crystal  space group  theory  remark  m$_{e}$* [mₑ]
Cd4ZnS5  Imm2  PBEsol  -  0.12
MnSn2O2Cl2  C2/m  HSE06  not the ground state  0.42